transition-state theory on r²SCAN+rVV10 gives the etch step (*NH)Si(CH3)3 + H2O(g) → *NH2 + Si(CH3)3(OH)(g) (H2O breaking the last Si-N back bond) on hydroxylated (101) face of α-cristobalite (SiO2) bearing 4.9 Q³ silanols per nm² (A_cell = 1.63 nm²) (remark: this method missed its lab check on barriers; a lower path may exist) a log10 of the rate of passage through the TS in s⁻¹ per free site from the gas-phase reactant at 1 Torr and 250 °C of -5.0, a log10 of the rate of passage through the TS in s⁻¹ per free site from the gas-phase reactant at 1 Torr and 600 °C of -2.6, a log10 of the elementary-step rate constant in s⁻¹ from the adsorbed state at T = 25 °C of -10.2, a log10 of the elementary-step rate constant in s⁻¹ from the adsorbed state at T = 250 °C of -1.1 and a log10 of the elementary-step rate constant in s⁻¹ from the adsorbed state at T = 600 °C of 3.7.
transition-state theory on rev-vdW-DF2//r²SCAN+rVV10 predicts that the reaction Si-H* + Si2Cl6 → Si-Si(SiCl3)Cl2* + HCl (ligand exchange on a hydrogen-ended surface; SiCl3 = trichlorosilyl) on silicon (110) surface with one Si–H bond per top-layer atom (A_cell = 1.25 nm²) (remark: not checked against measurements) has a lg(r/s⁻¹) per vacant site for reaction from the gas phase at 100 °C and 1 Torr of -25.1, a lg(r/s⁻¹) per vacant site for reaction from the gas phase at 200 °C and 1 Torr of -19.7, a lg(r/s⁻¹) per vacant site for reaction from the gas phase at 300 °C and 1 Torr of -16.1, a lg(r/s⁻¹) per vacant site for reaction from the gas phase at 400 °C and 1 Torr of -13.6, a log10 surface reaction rate constant (s⁻¹, from the adsorbed state, 100 °C) of -17.7 and a log10 surface reaction rate constant (s⁻¹, from the adsorbed state, 200 °C) of -11.3.
transition-state theory on r²SCAN+rVV10 gives the etch step (*Ge)(*GeF)2GeF + HF(g) → (*GeF)2GeF2 + *GeH (HF breaking the Ge-Ge back bond) on slab of Ge(110) whose top-layer atoms are each capped with one F (A_cell = 1.36 nm²) (remark: this method missed its lab check on barriers) a log10 of the rate of passage through the TS in s⁻¹ per free site from the gas-phase reactant at 1 Torr and 25 °C of -11.8, a log10 of the rate of passage through the TS in s⁻¹ per free site from the gas-phase reactant at 1 Torr and 250 °C of -5.3, a log10 of the rate of passage through the TS in s⁻¹ per free site from the gas-phase reactant at 1 Torr and 600 °C of -1.8, a log10 of the elementary-step rate constant in s⁻¹ from the adsorbed state at T = 25 °C of -8.4, a log10 of the elementary-step rate constant in s⁻¹ from the adsorbed state at T = 250 °C of 0.7 and a log10 of the elementary-step rate constant in s⁻¹ from the adsorbed state at T = 600 °C of 5.6.
transition-state theory on r²SCAN+rVV10 gives the etch step (*N)2Si(OH)2 + HF(g) → (*N)SiF(OH)2 + *NH (HF breaking the Si-N back bond; once the site has reacted with 1 H2O; the site also has a dative bond to *NH2) on β-Si3N4(0001) with 6.0 NH2 and 6.0 NH per nm² (1.50 nm² cell) (remark: this method missed its lab check on barriers; a higher saddle may lie on the way; a lower path may exist; includes the relief of any strain from the step before) a log10 of the rate of passage through the TS in s⁻¹ per free site from the gas-phase reactant at 1 Torr and 250 °C of -0.8, a log10 of the rate of passage through the TS in s⁻¹ per free site from the gas-phase reactant at 1 Torr and 600 °C of 0.6, a log10 of the elementary-step rate constant in s⁻¹ from the adsorbed state at T = 25 °C of -7.1, a log10 of the elementary-step rate constant in s⁻¹ from the adsorbed state at T = 250 °C of 1.4 and a log10 of the elementary-step rate constant in s⁻¹ from the adsorbed state at T = 600 °C of 5.9.